- ferroelectric orthorhombic hafnium oxide, strontium-tantalum pair (Sr_Hf–Ta_Hf), charge -2, spin 1/2, about C1 symmetry, nucleus: O with 3 Hf at 2.12 to 2.28 Å and 1 Ta at 2.15 Å, 2.15 Å from the atom with the most spin: r2SCAN on HSE06 geometries (remark: the electron may be partly the host's own; in a test radical the isotropic part was over 25% off the all-electron value) isotropic ¹⁷O hyperfine coupling a -2.42 MHz, axial ¹⁷O hyperfine coupling b (A∥ = a + 2b) -3.14 MHz
- alpha-Al2O3 (R-3c), Rh on Al's site, charge +1, spin 1/2, about C1 symmetry, nucleus: O with 3 Al at 1.86 to 2.00 Å and 1 Rh at 1.95 Å, 1.95 Å from the atom with the most spin: r2SCAN on HSE06 geometries (remark: in a test radical the isotropic part was over 25% off the all-electron value) isotropic ¹⁷O hyperfine coupling a -9.47 MHz, axial ¹⁷O hyperfine coupling b (A∥ = a + 2b) -10.3 MHz